Calculations on MoTaC2 (P3m1, #156) with r²SCAN yield a formation enthalpy of -0.1 eV/atom.

With GGA-PBEsol, we obtain for Ba3Mn2S6 (I4/mmm, #139) a formation enthalpy of -1.5 eV/atom.

With GGA-PBEsol, we obtain for InGaAl2Sb4 (Pmm2, #25) a formation enthalpy of -0.1 eV/atom.

With GGA-PBEsol, we obtain for Li2YBiTe4 (P2/m, #10) a formation enthalpy of -0.9 eV/atom.

With r²SCAN, we obtain for Rb2YScS4 (P2/m, #10) a formation enthalpy of -2.1 eV/atom.

With r2SCAN+SOC, we obtain for TaVGe (Imma, #74) a formation enthalpy of -0.3 eV/atom.

Calculations on CdSiPSb (I212121) with GGA-PBEsol yield a formation enthalpy of 0.0 eV/atom.

With LDA, we obtain for PdSnSb2 (Cmmm, #65) a formation enthalpy of -0.1 eV/atom.